Calculated properties

With DFT (r2SCAN), we obtain for rhombohedral K7Th6F31 [R3, No. 146] an atomic volume of 16.2 Å³ per atom.